## tetragonal TaPd in P4/nmm, no. 129
DFT-r2SCAN results
root-mean-square displacement of Ta along one axis at 0 K: 0.028 angstrom
root-mean-square displacement of Pd along one axis at 0 K: 0.035 angstrom

## monoclinic Pb(N3)Cl in P2_1/m, no. 11
DFT-r2SCAN results
root-mean-square displacement of Pb along one axis at 0 K: 0.043 angstrom
root-mean-square displacement of N along one axis at 0 K: 0.070 angstrom
root-mean-square displacement of Cl along one axis at 0 K: 0.060 angstrom

## orthorhombic CsHoCdTe3 in Cmcm, no. 63
r2SCAN+rVV10 results
root-mean-square displacement of Cs along one axis at 0 K: 0.051 angstrom
root-mean-square displacement of Ho along one axis at 0 K: 0.039 angstrom
root-mean-square displacement of Cd along one axis at 0 K: 0.046 angstrom
root-mean-square displacement of Te along one axis at 0 K: 0.041 angstrom

## monoclinic Na3Ca2WO6 in C2/m, no. 12
r2SCAN+U results
root-mean-square displacement of Na along one axis at 0 K: 0.064 angstrom
root-mean-square displacement of Ca along one axis at 0 K: 0.044 angstrom
root-mean-square displacement of W along one axis at 0 K: 0.027 angstrom
root-mean-square displacement of O along one axis at 0 K: 0.055 angstrom

## defect chalcopyrite zinc aluminum selenide
DFT-r2SCAN results
root-mean-square displacement of Zn along one axis at 0 K: 0.049 angstrom
root-mean-square displacement of Al along one axis at 0 K: 0.052 angstrom
root-mean-square displacement of Se along one axis at 0 K: 0.043 angstrom

## orthorhombic perovskite barium zirconium sulfide
r2SCAN+rVV10 results
root-mean-square displacement of Ba along one axis at 0 K: 0.044 angstrom
root-mean-square displacement of Zr along one axis at 0 K: 0.039 angstrom
root-mean-square displacement of S along one axis at 0 K: 0.056 angstrom

## rhombohedral Sr3AgPtO6 in R-3c, no. 167
DFT-r2SCAN results
root-mean-square displacement of Ag along one axis at 0 K: 0.050 angstrom
root-mean-square displacement of Sr along one axis at 0 K: 0.039 angstrom
root-mean-square displacement of Pt along one axis at 0 K: 0.026 angstrom
root-mean-square displacement of O along one axis at 0 K: 0.059 angstrom

## monoclinic Cu2HgSiTeS3 in Cm, no. 8
DFT-r2SCAN results
root-mean-square displacement of Cu along one axis at 0 K: 0.055 angstrom
root-mean-square displacement of Hg along one axis at 0 K: 0.046 angstrom
root-mean-square displacement of Si along one axis at 0 K: 0.049 angstrom
root-mean-square displacement of Te along one axis at 0 K: 0.038 angstrom
root-mean-square displacement of S along one axis at 0 K: 0.051 angstrom

## tetragonal Na5Pr4Ge4O16F in I-4, no. 82
DFT-r2SCAN results
root-mean-square displacement of Na along one axis at 0 K: 0.073 angstrom
root-mean-square displacement of Pr along one axis at 0 K: 0.032 angstrom
root-mean-square displacement of Ge along one axis at 0 K: 0.036 angstrom
root-mean-square displacement of O along one axis at 0 K: 0.061 angstrom
root-mean-square displacement of F along one axis at 0 K: 0.066 angstrom

## tetragonal TlCl2 in I4_1/a, no. 88
r2SCAN+rVV10 results
root-mean-square displacement of Tl along one axis at 0 K: 0.048 angstrom
root-mean-square displacement of Cl along one axis at 0 K: 0.074 angstrom

## hexagonal Ta5S8 in P6_3/mmc, no. 194
DFT-r2SCAN results
root-mean-square displacement of Ta along one axis at 0 K: 0.028 angstrom
root-mean-square displacement of S along one axis at 0 K: 0.044 angstrom

## Eu2SiO3Cl2 in I4/m
DFT-r2SCAN results
root-mean-square displacement of Eu along one axis at 0 K: 0.038 angstrom
root-mean-square displacement of Si along one axis at 0 K: 0.041 angstrom
root-mean-square displacement of O along one axis at 0 K: 0.058 angstrom
root-mean-square displacement of Cl along one axis at 0 K: 0.064 angstrom

## rhombohedral MgGa2Se2S2 in R-3m, no. 166
r2SCAN+rVV10 results
root-mean-square displacement of Mg along one axis at 0 K: 0.060 angstrom
root-mean-square displacement of Ga along one axis at 0 K: 0.044 angstrom
root-mean-square displacement of Se along one axis at 0 K: 0.042 angstrom
root-mean-square displacement of S along one axis at 0 K: 0.053 angstrom

## cubic Ni21InB20 in Pm-3m, no. 221
DFT-r2SCAN results
root-mean-square displacement of Ni along one axis at 0 K: 0.041 angstrom
root-mean-square displacement of In along one axis at 0 K: 0.044 angstrom
root-mean-square displacement of B along one axis at 0 K: 0.055 angstrom

## trigonal tungsten sulfoselenide (WSeS) in P-3m1, no. 164
r2SCAN+rVV10 results
root-mean-square displacement of W along one axis at 0 K: 0.027 angstrom
root-mean-square displacement of Se along one axis at 0 K: 0.036 angstrom
root-mean-square displacement of S along one axis at 0 K: 0.043 angstrom

## rock-salt RbBr in Fm-3m
r2SCAN+rVV10 results
root-mean-square displacement of Rb along one axis at 0 K: 0.057 angstrom
root-mean-square displacement of Br along one axis at 0 K: 0.058 angstrom